Computed values

Formula; Case; Method; Remark; Smallest bonded Mo–Mo distance [angstrom]; d_max(Mo–Mo) [angstrom]; d(Mo–Cl_ads) [angstrom]; d(Mo–Hf_ads) [angstrom]
clean Mo(110) surface; "surface Mo atom (bonded to 10 Mo, and to Cl and Hf of the adsorbate; 0.1 Å below the adsorbate-free surface's top heavy atom) beside reacted HfCp2Cl2 (split into C10H9ClHf (on Mo), H (on Mo) and Cl (on Mo)), surface coverage 0.89 nm⁻²"; r²SCAN+rVV10; other products may be lower; 2.57; 3.23; 2.66; 2.84